{"formula": "Ba2Ti5O9", "sg": "Pmm2", "xc": "r2SCAN+U shifted to the HSE06 gap", "RI (long-wavelength limit)": 3.48, "high-frequency dielectric constant ε_∞": 12.1, "index of refraction at 589 nm": 2.06, "birefringence in the long-wavelength limit": 0.424, "birefringence at 589 nm": 0.873, "lowest photon energy with direct absorption coefficient α_dir ≥ 1 μm⁻¹ [eV]": 0.65}
{"formula": "tetragonal CrSnF4", "sg": "I41md", "xc": "r2SCAN+U", "average electron effective mass [m₀]": 3.10}
{"formula": "orthorhombic CoReO4", "sg": "Cmmm", "xc": "HSE", "calculated smallest direct band-gap energy E_g,dir [eV]": 2.24}
{"formula": "trigonal TlCuGa2Br8", "sg": "P-3", "xc": "r2SCAN+rVV10", "calculated smallest direct band-gap energy E_g,dir [eV]": 1.84, "calculated band gap with SOC [eV]": 1.82}
{"formula": "tetragonal bismuth(III) oxybromide", "sg": "P4/nmm", "xc": "r2SCAN+rVV10", "average partial charge on bismuth by Bader partitioning [e]": 1.87, "average partial charge on oxygen by Bader partitioning [e]": -1.24, "average partial charge on bromine by Bader partitioning [e]": -0.63}
{"formula": "Rb6ICl5", "sg": "C2/m", "xc": "r2SCAN+rVV10", "average partial charge on rubidium by Bader partitioning [e]": 0.85, "average partial charge on iodine by Bader partitioning [e]": -0.79, "average partial charge on chlorine by Bader partitioning [e]": -0.86}
{"formula": "orthorhombic RbAgI2", "sg": "Cmcm", "xc": "r²SCAN", "r²SCAN energy gap without spin-orbit interaction [eV]": 2.52}
{"formula": "B2 YIr", "xc": "r²SCAN", "reflectivity at 450 nm [%]": 28, "reflectivity at 550 nm [%]": 58, "reflectivity at 633 nm [%]": 69, "reflectivity at 650 nm [%]": 69}
{"formula": "orthorhombic PSI", "sg": "P212121", "xc": "r2SCAN+rVV10 shifted to the HSE06 gap", "lowest photon energy with direct absorption coefficient α_dir ≥ 1 μm⁻¹ [eV]": 2.93, "calculated offset of the absorption onset above the band gap [eV]": 0.01, "lowest photon energy with direct absorption coefficient α_dir ≥ 10 μm⁻¹ [eV]": 3.19, "linear absorption coefficient (direct transitions, 589 nm) [per μm]": 0.00, "ideal solar conversion efficiency of a 0.5 micron thick PV cell without phonon-assisted absorption [%]": 5.3}
{"formula": "monoclinic RbK2VF6", "sg": "P21/c", "xc": "HSE", "largest absolute integrated magnetization in any V atomic sphere [Bohr magnetons]": 1.55}
{"formula": "rhombohedral V3Ru4Si", "sg": "R-3m", "xc": "r²SCAN", "Ru–Si nearest-neighbor distance [Å]": 2.50, "V–Ru nearest-neighbor distance [Å]": 2.52}
{"formula": "monoclinic Ca2Ru2C3", "sg": "P21/c", "xc": "r²SCAN", "CIELAB lightness": 73, "a*": 2, "yellowness (b*)": 1, "chroma C*": 3}
{"formula": "Rb2AgF4", "sg": "I4/mmm", "xc": "r²SCAN", "net spin moment [Bohr magnetons per atom]": 0.14}
{"formula": "orthorhombic Au2SnBi", "sg": "Pmmn", "xc": "r2SCAN+rVV10", "CIELAB lightness": 89, "a*": -1, "yellowness (b*)": 7, "chroma C*": 7}
{"formula": "tetragonal Y5NiSe4", "sg": "I4/m", "xc": "HSE", "largest absolute integrated magnetization in any Ni atomic sphere [Bohr magnetons]": 0.27}
{"formula": "trigonal Ba6NiAg", "sg": "P-31c", "xc": "r²SCAN", "mean atomic volume [Å^3/atom]": 52.2}
{"formula": "monoclinic Ca2YMoO6", "sg": "C2/m", "xc": "r2SCAN+U", "b-axis hole mass m_h,b [m₀]": 5.0, "m_h* (4° from c) [m₀]": 5.8, "m_h* (4° from a*) [m₀]": 40}
{"formula": "tetragonal Ca2ScPt7Ge3", "sg": "I-4m2", "xc": "r²SCAN", "absorptive part of the interband relative permittivity at 3 eV": 13, "absorptive part of the interband relative permittivity at 5 eV": 7.5}
{"formula": "monoclinic vanadium(IV) fluoride (VF4)", "sg": "C2/c", "xc": "r2SCAN+U+rVV10", "m_e*[001] [m₀]": 5.1}
{"formula": "monoclinic LaCuMgTe3", "sg": "P21/m", "xc": "r2SCAN+rVV10", "electron DOS effective mass [m₀]": 0.50, "effective density of states for electrons at T = 300 K [per cm³]": 8.8e+18, "energy difference between the first and second conduction bands [eV]": 0.37, "m_h [m₀]": 0.68, "m_h* (DOS) [m₀]": 1.2, "valence-band effective DOS at 300 K [per cm³]": 3.1e+19}
{"formula": "hexagonal UCr6P4", "sg": "P-6m2", "xc": "r²SCAN", "U-6d N(E_F) per eV per U atom": 0.25, "U-5f N(E_F) per eV per U atom": 1.25, "Cr-3d N(E_F) per eV per Cr atom": 0.40, "P-3p N(E_F) per eV per P atom": 0.073}
{"formula": "cubic YMgNiZn", "sg": "F-43m", "xc": "r²SCAN", "mean atomic volume [Å^3/atom]": 18.1}
{"formula": "triclinic dichloroquinacridone (C20H10Cl2N2O2)", "sg": "P-1", "xc": "r2SCAN+rVV10", "energy separation ΔE to the next valence band [eV]": 0.82}
{"formula": "orthorhombic UPt", "sg": "Cmcm", "xc": "r²SCAN", "average partial charge on uranium by Bader partitioning [e]": 1.54, "average partial charge on platinum by Bader partitioning [e]": -1.54}
{"formula": "triclinic Bi11Co2O20", "sg": "P1", "xc": "r2SCAN+U", "net spin moment [Bohr magnetons per atom]": 0.03}
{"formula": "orthorhombic NiCu", "sg": "Cmmm", "xc": "r²SCAN", "absorptive part of the interband relative permittivity at 0.5 eV": 74, "absorptive part of the interband relative permittivity at 0.75 eV": 50, "absorptive part of the interband relative permittivity at 1 eV": 33, "absorptive part of the interband relative permittivity at 1.25 eV": 28, "absorptive part of the interband relative permittivity at 1.5 eV": 24, "absorptive part of the interband relative permittivity at 2 eV": 18}
{"formula": "tetragonal CaEu2AsCl3", "sg": "P4/mmm", "xc": "r2SCAN+rVV10", "number of 5d electrons per europium atom in filled states": 1.2, "centre of gravity of the occupied Eu 5d states with respect to the Fermi energy [eV]": -4.50, "number of 4f electrons per europium atom in filled states": 6.9, "centre of gravity of the occupied Eu 4f states with respect to the Fermi energy [eV]": -0.34, "number of 4s electrons per arsenic atom in filled states": 1.5, "centre of gravity of the occupied As 4s states with respect to the Fermi energy [eV]": -10.64}
{"formula": "tetragonal Hf2NiSi2", "sg": "P4/mbm", "xc": "r²SCAN", "ρλ along the worst axis [×10⁻¹⁶ Ω m²]": 27.6}
{"formula": "tetragonal Ta2MnB2", "sg": "P4/mbm", "xc": "r²SCAN", "NN B–B separation [Å]": 1.86, "Mn–B nearest-neighbor distance [Å]": 2.35, "Ta–B nearest-neighbor distance [Å]": 2.38}
{"formula": "orthorhombic GaSeCl", "sg": "Pmn21", "xc": "r2SCAN+rVV10", "average electron effective mass [m₀]": 0.35}
{"formula": "GdNiSb2", "sg": "P4/nmm", "xc": "r²SCAN", "Gd-5d N(E_F) per eV per Gd atom": 0.48, "Gd-4f N(E_F) per eV per Gd atom": 0.056, "Ni-3d N(E_F) per eV per Ni atom": 0.79, "Sb-5s N(E_F) per eV per Sb atom": 0.028, "Sb-5p N(E_F) per eV per Sb atom": 0.37}
{"formula": "tetragonal SrCaTi2N4", "sg": "P4mm", "xc": "r²SCAN", "mean atomic volume [Å^3/atom]": 14.0}